DFT results

Formula  Symmetry  System  measured  Method  Remark  Result
TaTiDyCaO4N2  Pc, No. 7  -  -  r2SCAN  4f moments left out  net magnetic moment μ 0.00 Bohr magnetons per atom
PbSr3SeS3  P4/mmm, No. 123  -  -  r2SCAN+rVV10  -  bulk elastic modulus 54 GPa
CaRb4O3  Cc, No. 9  -  -  r2SCAN  -  net magnetic moment μ 0.00 Bohr magnetons per atom
NiZrB2O6 (11-26)  R-3, No. 148  -  -  r2SCAN+U  -  E_surf 1.11 J/m^2
Co2WTiNaAs3 (0001)  P3m1, No. 156  NM calculation  -  r2SCAN  -  E_surf 0.57 J/m^2
BiLiS2  R-3m, No. 166  -  -  r2SCAN  -  static dielectric constant ε0 184.6
Al4Be2Ni  Cmcm, No. 63  -  -  r2SCAN  -  G 71 GPa; elastic modulus (E) 178 GPa
TiMg4O5  P2/c, No. 13  -  -  r2SCAN+U  -  E_form -2.93 eV per atom
AlMgCsF6  Imma, No. 74  -  -  DD-r2SCANH with spin-orbit coupling  -  difference between the lowest direct and fundamental band gaps (E_dir − Eg) in DD-r2SCANH 0.09 eV
cubic BaTiO3  Pm-3m  wavelength: 248  BaTiO3 (P4mm): electronic permittivity = 5.76 (approximate, square of visible refractive index 2.4)  HSE06 with independent particles  -  absorption coefficient α at λ = 248 nm from the HSE06 band structure 35.20 per μm; ε∞ (HSE06-IPA) 4.99; Abbe value based on the HSE06 electronic structure 18.0
BeYSi  P6_3/mmc, No. 194  spin-orbit: if heavy  -  r2SCAN  -  electrical resistivity of a square nanowire 8 nm wide at 300 K (r2SCAN, with any SOC correction) 29.0 uOhm cm
Bi5Y6Te7  Pmm2, No. 25  -  -  r2SCAN+rVV10, from the Fermi surface  -  average plasma frequency ωp 3.62 eV
CdAs2  Aea2  -  CdAs2 (I4122): formation enthalpy = -4.2 kcal/mol (298 K)  r2SCAN+rVV10  -  E_form -0.11 eV per atom
TaLiO2  R3m, No. 160  -  -  HSE06 with spin-orbit coupling where it matters, at 300 K  -  HSE06 density-of-states hole mass mdh 0.68 mₑ
W3Ta2OsGa2Mg2Sr2Ba8O30  Immm, No. 71  -  -  r2SCAN+U  -  net magnetic moment μ 0.00 Bohr magnetons per atom
Mn3Ta2Si  P6_3/mmc, No. 194  -  -  Meep, on r2SCAN  -  photomask dense-line image contrast 93.6 %; mask ΔBF between two pitches 7.4 nm
TaPt2  Cmcm  -  -  Meep, on r2SCAN  -  WGP ER (λ = 365 nm) 50.0 dB; wire grid polarizer transmission (365 nm) 55 %
TiPb15O17  Pmm2, No. 25  -  -  r2SCAN+rVV10  -  volume 18.6 Å3/atom
Co2NiAs2O8  C2/m, No. 12  temperature: 300  -  Boltzmann equation in PET-OMat, on a structure that the potential relaxed and DFT didn't  -  mean LTC at 300 K (phonon Boltzmann equation, machine-learned force field) 8.56 W/m·K; MLIP-BTE lattice thermal conductivity κL in the best-conducting direction at 300 K 9.36 W/m·K; smallest principal value of the MLIP-based BTE lattice thermal conductivity tensor at 300 K 8.15 W/m·K; anisotropy factor κ_lat(max)/κ_lat(min) at T = 300 K from the BTE with MLIP force constants 1.15; direction-averaged LTC in the isotopically pure limit at 300 K (MLP-based phonon BTE) 8.59 W/m·K; mean relative phonon linewidth at 300 K (BTE, machine-learning potential) 1.72 %
BiSbSeS3  C2/m, No. 12  -  -  r2SCAN+rVV10  -  ρ 5.55 g/cm3; signed distance to the hull of all other phases (positive above) 31 meV atom⁻¹; cohesive energy Ec 3.17 eV per atom
lead sesquioxide  Pnma, No. 62  temperature: 300  -  Boltzmann equation in r2SCAN  -  r2SCAN BTE lattice thermal conductivity at 300 K, averaged over x, y and z 1.91 W/m·K; lowest directional κL at 300 K (r2SCAN) 1.30 W/m·K; maximum-to-minimum directional phonon thermal conductivity ratio at 300 K from the r²SCAN functional 2.4; mean relative phonon linewidth at 300 K (r2SCAN) 5.3 %; ratio of coherence conductivity κc to total lattice thermal conductivity κL at 300 K (BTE with the r2SCAN functional) 13.98 %
Au2MgO3 (11-20)  P6_322, No. 182  -  -  r2SCAN  -  E_surf 0.79 J/m^2
NbNaSe2  P6_3/mmc, No. 194  -  -  G0W0 from r2SCAN, with spin-orbit coupling where it matters, averaged at 300 K, over all directions  -  average electron effective mass (G0W0) 0.63 mₑ
SnScS3  R-3, No. 148  -  -  r2SCAN+rVV10  -  largest principal effective mass of holes 2.01 mₑ; VB1–VB2 splitting at the VBM 1.16 eV; smallest separation ΔE_min to the next band for near-edge hole states 0.75 eV; splitting between the spin-up and spin-down valence band maxima 0.00 eV
PbSn3O8  C222  (101) surface  -  r2SCAN+rVV10  -  E_surf 1.20 J/m^2
RhPt2CuO6  C2/m, No. 12  -  -  r2SCAN+U  -  E_form -0.70 eV per atom
CoNi2Cu  R-3m  -  -  r2SCAN  the magnetic order is undecided  maximum local magnetic moment 2.00 μ_B; Js 0.86 T; magnitude of the spin polarization at the Fermi level 65 %; energy gain of the FM state over the most stable alternative spin configuration 2 meV per magnetic atom
InSiPSe  R3m  -  -  r2SCAN+rVV10  -  ρ 4.28 g/cm3; signed distance to the hull of all other phases (positive above) 140 meV atom⁻¹; cohesive energy Ec 3.70 eV per atom
Ti2Cu3LiO6  P6_3/mcm, No. 193  -  -  r2SCAN+U  -  E_form -2.18 eV per atom
Sc4GeS3  R-3m, No. 166  spin-orbit: if heavy  -  linear response in r2SCAN  -  electron-phonon coupling constant λ 0.51
TlSn2Br5  I4/mcm  (213) surface  -  r2SCAN+rVV10  -  E_surf 0.25 J/m^2
SrClF5  P-1, No. 2  -  -  PBE0  -  high-frequency dielectric constant 2.09; frequency of the softest optical mode at the Brillouin-zone center 42 cm^-1; top of the phonon spectrum at Γ with the LO–TO correction applied 768 cm^-1